crystal; symmetry; system; theory; remark; result
Ba2TiSnO6; P4/mmm; +2.4% uniaxial strain along [001], other dimensions held; LDA+U; doubtful; hole mass (harmonic mean over directions) 1.369 m_e
In3AlGa2P3As3; P31c; -; r2SCAN meta-GGA; -; "hole mass (harmonic mean over directions) 0.185 m_e; energy relative to the P31m order with 67% unlike pairs -0.072 meV/atom"
cubic Na3 O4 Sb1; #218; +2% biaxial strain in (111), no Poisson relaxation; r2SCAN meta-GGA; -; hole mass (harmonic mean over directions) 3.307 m_e
Pb2ZrTiO6; Fm-3m; -; r2SCAN meta-GGA; -; hole mass (harmonic mean over directions) 0.476 m_e
orthorhombic Ag1 Br2 F2 Sb1; #31; -; PBE+D3(BJ); doubtful; hole mass (harmonic mean over directions) 1.352 m_e
InAl2As3; P3m1; -; DFT (PBE); -; hole mass (harmonic mean over directions) 0.141 m_e
hexagonal Mo1 Se1 Te1; #186; -; DFT (PBE); -; hole mass (harmonic mean over directions) 1.084 m_e
monoclinic ordered Mg0.375Zn0.625O; #6; -; PBEsol+D3; doubtful: the differences between the cells may be largely numerical noise or rounding; hole mass (harmonic mean over directions) 0.739 m_e